Simulation summary

## HO2⁻ cleavage of the Si–N bond in Si(OH)2F–NHSiH3 (Si3N4 cluster model) in aqueous solution, without O–O bond scission, 1 M etchant, 3 more waters treated explicitly, associative channel
r2SCAN-D4/SMD//B3LYP-D4 results
remark: this method missed its lab check; the change with temperature is unreliable; ωB97M-V's Si-N barriers are far below those from measured etch rates
log10 of the pseudo-first-order Eyring rate constant per bond in s⁻¹ at 80 °C and 1 mol/L etchant: 7.8

## H2SO5 oxidation of the Si–H bond of the Si model cluster Si(SiH3)F2–H in water, 1 mol dm⁻³ preassociated etchant, 3 further water molecules treated explicitly, oxidation in more than one elementary step
LC-ωPBE-D3(BJ)/SMD//B3LYP-D4 results
remark: this method missed its lab check; the change with temperature is unreliable
log10 of the pseudo-first-order Eyring rate constant per bond in s⁻¹ at 80 °C and 1 mol/L preassociated etchant: -5.1
log10 of the pseudo-first-order Eyring rate constant per bond in s⁻¹ at 130 °C and 1 mol/L preassociated etchant: -4.0

## acidic hydrolytic cleavage of the Ge-Ge linkage in the Ge cluster model Ge(OH)3-GeH3 with aqueous H3O⁺, 1 M etchant, 3 more waters treated explicitly, associative channel
ωB97M-V/C-PCM//B3LYP-D4 results
remark: this method missed its lab check; the change with temperature is unreliable; probably too high, as the hydronium must stay beside the bond; ωB97M-V's barriers for Ge and SiGe are far above those from measured etch rates
log10 of the pseudo-first-order Eyring rate constant per bond in s⁻¹ at 80 °C and 1 mol/L etchant: -23.8
log10 of the pseudo-first-order Eyring rate constant per bond in s⁻¹ at 160 °C and 1 mol/L etchant: -19.1

## the aqueous oxidation of the Si-Si bond of Si(SiH3)(OH)2-SiH3 (a cluster model of silicon) by HO2⁻, 1 further explicit water, etchant at 1 mol/L, multistep oxidation
DLPNO-CCSD(T)/CBS//B3LYP-D4 plus ωB97M-V/SMD solvation results
remark: this method missed its lab check; the change with temperature is unreliable; rough, as its top isn't a saddle; with so few waters the barrier may be far off
log10 of the pseudo-first-order Eyring rate constant per bond in s⁻¹ at 80 °C and 1 mol/L etchant: 8.4

## H2O attack on the Si–Si bond of the silicon model cluster SiH3–SiH3 in aqueous solution, no explicit water beyond the model, etchant concentration 1 mol·L⁻¹, direct mechanism, no adduct formed
r2SCAN-D4/SMD//B3LYP-D4 results
remark: this method missed its lab check; the change with temperature is unreliable
log10(k_Eyring/s⁻¹) per bond at 80 °C in pure water: -13.5
log10(k_Eyring/s⁻¹) per bond at 160 °C in pure water: -9.3

## cleavage of the Si–Ge bond by aqueous OH⁻ in the SiH(GeH3)F-GeH3 cluster model of SiGe, 1 M etchant, 3 more waters treated explicitly, associative channel
r2SCAN-D4/SMD//B3LYP-D4 results
remark: this method missed its lab check; the change with temperature is unreliable; ωB97M-V's barriers for Ge and SiGe are far above those from measured etch rates
log10 of the pseudo-first-order Eyring rate constant per bond in s⁻¹ at 80 °C and 1 mol/L etchant: 7.1

## reaction of aqueous HF2⁻ with Si(SiH3)3-Br (a cluster model of Si after halogen etching) that breaks the Si-Br bond, 1 M etchant, 2 more waters treated explicitly, associative channel
ωB97M-V/C-PCM//B3LYP-D4 results
remark: this method missed its lab check; the change with temperature is unreliable; rough, as its top isn't a saddle
log10 of the pseudo-first-order Eyring rate constant per bond in s⁻¹ at 80 °C and 1 mol/L etchant: 6.5

## aqueous-phase reaction Si(OH)3-Si(OH)3 + HF2⁻ (Si–Si cleavage, Si cluster model), 1 M etchant, 3 more waters treated explicitly, associative channel
LC-ωPBE-D3(BJ)/SMD//B3LYP-D4 results
remark: this method missed its lab check; the change with temperature is unreliable
log10 of the pseudo-first-order Eyring rate constant per bond in s⁻¹ at 80 °C and 1 mol/L etchant: -2.9

## the aqueous cleavage of the Al-O bond of Al(OH)2(H2O)-OSi(OH)3 (a cluster model of a silicate of Al) by OH⁻, 3 further explicit waters, etchant at 1 mol/L, hydrolysis
PBE0-D3(BJ)/SMD//B3LYP-D4 results
remark: this method missed its lab check; the change with temperature is unreliable; the metal has fewer neighbors than in many solids, so may react far more easily than its film; the metal may hold too few waters; ωB97M-V's barriers on metals are below measured ones; forms with a further bridge, which can be much lower, were left out
log10 of the pseudo-first-order Eyring rate constant per bond in s⁻¹ at 80 °C and 1 mol/L etchant: 4.1

## aqueous oxidation of the Si-H bond of SiH(CH3)2-H (a cluster model of hydrogen-rich SiC or SiCO) by HO2⁻, 3 additional explicit water molecules, 1 M etchant, single-step oxidation
r2SCAN-D4/SMD//B3LYP-D4 results
remark: this method missed its lab check; the change with temperature is unreliable
log10 of the pseudo-first-order Eyring rate constant per bond in s⁻¹ at 80 °C and 1 mol/L etchant: 4.3

## In–O bond-breaking reaction between the In silicate model cluster [In(OH)3-OSi(OH)3]⁻ and HF2⁻ in aqueous medium, 3 additional explicit water molecules, 1 M etchant, pathway in which the metal first binds the incoming group
r2SCAN-D4/SMD//B3LYP-D4 results
remark: this method missed its lab check; the change with temperature is unreliable; continuum solvation is poor at so high a charge; the metal has fewer neighbors than in many solids, so may react far more easily than its film; the metal may hold too few waters; ωB97M-V's barriers on metals are below measured ones; forms with a further bridge, which can be much lower, were left out
log10 of the pseudo-first-order Eyring rate constant per bond in s⁻¹ at 80 °C and 1 mol/L etchant: 9.8

## aqueous cleavage of the Hf-O bond of Hf(OH)3-OY(OH)2(H2O) (a cluster model of doped or mixed HfO2) by water, hydrolysis in pure H₂O, 3 explicit waters in addition to the reactants
LC-ωPBE-D3(BJ)/SMD//B3LYP-D4 results
remark: this method missed its lab check; the change with temperature is unreliable; the metal has fewer neighbors than in many solids, so may react far more easily than its film; the metal may hold too few waters; ωB97M-V's barriers on metals are below measured ones; forms with a further bridge, which can be much lower, were left out
log10(k_Eyring/s⁻¹) per bond at 80 °C in pure water: 6.1
log10(k_Eyring/s⁻¹) per bond at 160 °C in pure water: 7.5

## aqueous cleavage of the Sn-O bond of Sn(OH)3-OIn(OH)2(H2O) (a cluster model of an oxide of In, Ga, Zn or Sn, such as IGZO or ITO) by acid hydrolysis with H3O⁺, reactants plus 3 explicit H2O, etchant conc. 1 M, hydrolysis route
r2SCAN-D4/SMD//B3LYP-D4 results
remark: this method missed its lab check; the change with temperature is unreliable; the metal has fewer neighbors than in many solids, so may react far more easily than its film; the metal may hold too few waters; ωB97M-V's barriers on metals are below measured ones; forms with a further bridge, which can be much lower, were left out
log10 of the pseudo-first-order Eyring rate constant per bond in s⁻¹ at 80 °C and 1 mol/L etchant: 5.2
log10 of the pseudo-first-order Eyring rate constant per bond in s⁻¹ at 160 °C and 1 mol/L etchant: 6.5

## aqueous cleavage of the Si-O bond of Si(OSi(OH)3)F2-OSi(OH)3 (a cluster model of SiO2) by acid hydrolysis with H3O⁺, 1 M etchant, 3 more waters treated explicitly, associative channel
LC-ωPBE-D3(BJ)/SMD//B3LYP-D4 results
remark: this method missed its lab check; the change with temperature is unreliable; probably too high, as the hydronium must stay beside the bond
log10 of the pseudo-first-order Eyring rate constant per bond in s⁻¹ at 80 °C and 1 mol/L etchant: -0.6
log10 of the pseudo-first-order Eyring rate constant per bond in s⁻¹ at 160 °C and 1 mol/L etchant: -0.2

## Nb-N scission by H3PO4 at an oxidized Nb nitride surface (aqueous, cluster model NbO(OH)2-NHNbO(OH)2), 3 additional explicit water molecules, 1 M etchant, pathway in which the metal first binds the incoming group
LC-ωPBE-D3(BJ)/SMD//B3LYP-D4 results
remark: this method missed its lab check; the change with temperature is unreliable; the metal has fewer neighbors than in many solids, so may react far more easily than its film; the metal may hold too few waters; ωB97M-V's barriers on metals are below measured ones; forms with a further bridge, which can be much lower, were left out
log10 of the pseudo-first-order Eyring rate constant per bond in s⁻¹ at 80 °C and 1 mol/L etchant: 7.5
log10 of the pseudo-first-order Eyring rate constant per bond in s⁻¹ at 160 °C and 1 mol/L etchant: 8.6

## hydrolytic Si–O bond cleavage in the aluminum silicate cluster SiF3-OAl(OH)2(H2O) with aqueous H3O⁺ as the acid, 1 M etchant, 3 more waters treated explicitly, associative channel
PBE0-D3(BJ)/SMD//B3LYP-D4 results
remark: this method missed its lab check; the change with temperature is unreliable; the metal has fewer neighbors than in many solids, so may react far more easily than its film; the metal may hold too few waters; forms with a further bridge, which can be much lower, were left out
log10 of the pseudo-first-order Eyring rate constant per bond in s⁻¹ at 80 °C and 1 mol/L etchant: 6.4
log10 of the pseudo-first-order Eyring rate constant per bond in s⁻¹ at 160 °C and 1 mol/L etchant: 6.4

## aqueous cleavage of the Si-P bond of Si(OH)3-PH2 (a cluster model of phosphorus-doped silicon) by HF, 1 M etchant, 3 more waters treated explicitly, associative channel
PBE0-D3(BJ)/SMD//B3LYP-D4 results
remark: this method missed its lab check; the change with temperature is unreliable
log10 of the pseudo-first-order Eyring rate constant per bond in s⁻¹ at 80 °C and 1 mol/L etchant: 2.2

## H3PO4-promoted Si–O bond cleavage by water in the zirconium silicate cluster Si(OH)3-OZr(OH)3 in aqueous solution, 1 M etchant, 3 more waters treated explicitly, associative channel
r2SCAN-D4/SMD//B3LYP-D4 results
remark: this method missed its lab check; the change with temperature is unreliable; the metal has fewer neighbors than in many solids, so may react far more easily than its film; the metal may hold too few waters; forms with a further bridge, which can be much lower, were left out
log10 of the pseudo-first-order Eyring rate constant per bond in s⁻¹ at 80 °C and 1 mol/L etchant: 1.0
log10 of the pseudo-first-order Eyring rate constant per bond in s⁻¹ at 160 °C and 1 mol/L etchant: 3.1

## the aqueous cleavage of the Ti-O bond of TiF3-OSi(OH)3 (a cluster model of a silicate of Ti) by HF with H3O⁺, 3 further explicit waters, etchant at 1 mol/L, its parts already together, a path on which the metal first binds the new group
ωB97M-V/C-PCM//B3LYP-D4 results
remark: this method missed its lab check; the change with temperature is unreliable; the metal has fewer neighbors than in many solids, so may react far more easily than its film; the metal may hold too few waters; ωB97M-V's barriers on metals are below measured ones; forms with a further bridge, which can be much lower, were left out
log10 of the pseudo-first-order Eyring rate constant per bond in s⁻¹ at 80 °C and 1 mol/L preassociated etchant: 7.0

## wet-etch reaction in which liquid water breaks the Ge-Ge bond of germanium modeled as a GeH2(GeH3)-GeH3 cluster, no-adduct direct mechanism, +1 explicit H2O, neat water
PBE0-D3(BJ)/SMD//B3LYP-D4 results
remark: this method missed its lab check; the change with temperature is unreliable; a lower path may exist; ωB97M-V's barriers for Ge and SiGe are far above those from measured etch rates
log10(k_Eyring/s⁻¹) per bond at 80 °C in pure water: -15.8
log10(k_Eyring/s⁻¹) per bond at 160 °C in pure water: -11.6

## Ge–Si oxidation by H2O2(aq) in SiGe modeled as the GeH2(SiH3)-SiH3 cluster, stepwise oxidation mechanism, 6 additional explicit waters, etchant concentration 1 mol/L
r2SCAN-D4/SMD//B3LYP-D4 results
remark: this method missed its lab check; the change with temperature is unreliable; a lower path may exist; ωB97M-V's barriers for Ge and SiGe are far above those from measured etch rates
log10 of the pseudo-first-order Eyring rate constant per bond in s⁻¹ at 80 °C and 1 mol/L etchant: -4.0

## the aqueous oxidation of the Si-H bond of Si(SiH3)2(OH)-H (a cluster model of silicon) by H2SO5, 3 further explicit waters, etchant at 1 mol/L, its parts already together, multistep oxidation
ωB97M-V/C-PCM//B3LYP-D4 results
remark: this method missed its lab check; the change with temperature is unreliable
log10 of the pseudo-first-order Eyring rate constant per bond in s⁻¹ at 80 °C and 1 mol/L preassociated etchant: -6.3
log10 of the pseudo-first-order Eyring rate constant per bond in s⁻¹ at 130 °C and 1 mol/L preassociated etchant: -5.0

## the aqueous oxidation of the Ge-Si bond of Ge(OH)3-SiH3 (a cluster model of SiGe) by peracetic acid with HF, 3 further explicit waters, etchant at 1 mol/L, its parts already together, multistep oxidation
LC-ωPBE-D3(BJ)/SMD//B3LYP-D4 results
remark: this method missed its lab check; the change with temperature is unreliable; ωB97M-V's barriers for Ge and SiGe are far above those from measured etch rates
log10 of the pseudo-first-order Eyring rate constant per bond in s⁻¹ at 80 °C and 1 mol/L preassociated etchant: 0.2

## aqueous-phase oxidative attack of H2SO5 on the Ge–Ge bond of a Ge(GeH3)2(OH)-GeH3 cluster representing germanium, 3 extra explicit H2O, preassociated etchant at 1 mol/L, concerted oxidation
r2SCAN-D4/SMD//B3LYP-D4 results
remark: this method missed its lab check; the change with temperature is unreliable; B3LYP-D4 and ωB97M-V disagree, so the saddle may be misplaced; ωB97M-V's barriers for Ge and SiGe are far above those from measured etch rates
log10 of the pseudo-first-order Eyring rate constant per bond in s⁻¹ at 80 °C and 1 mol/L preassociated etchant: 3.4
log10 of the pseudo-first-order Eyring rate constant per bond in s⁻¹ at 130 °C and 1 mol/L preassociated etchant: 3.4